DFT results

TaVSe5 [Pmm2, No. 25] was studied in PET-MAD-S 1.6 (machine-learned potential), where its polycrystalline shear modulus in the Voigt-Reuss-Hill approximation equals 4.93 GPa, its polycrystalline Young's modulus (Hill) equals 13.27 GPa, its Hill-averaged Poisson ratio equals 0.345, its longitudinal sound speed in the polycrystalline material equals 2.116 km s⁻¹, its transverse wave speed c_T in a polycrystalline solid equals 1.028 km s⁻¹ and its elastic-constant Debye temperature T_D equals 108.5 K.

Within HSE06+D4, In2GaAlO6 [Cm, No. 8] (+3% biaxial strain in the (001) plane, other dimensions held) is found to have a theoretical minimum direct band gap of 2.680 eV.

Within PET-MAD-S 1.6 (machine-learned potential), SnSi5Ge6 [C2, No. 5] (-2% biaxial strain in the (010) plane) is found to have a lowest q = 0 optical phonon frequency ν_opt (minus sign if imaginary) of 76.87 cm-1.

Within DFT (r2SCAN), VNbTi2Si4 [Pmmm, No. 47] (at 2.5 GPa) is found to have a mean density of states in a window of roughly ±0.2 eV centred on E_F of 0.551 states/eV per atom.